First-principles data

At the PBE level, the fcc gold(111) surface (14.1 Å thick) shows an electronic DOS in a window of about ±0.2 eV centered on the Fermi energy of 0.292 states/eV per atom.

According to r²SCAN+SOC, the NNbTa(11-20) surface [P3m1] (7.7 Å thick) has an electronic DOS in a window of about ±0.2 eV centered on the Fermi energy of 0.544 states/eV per atom.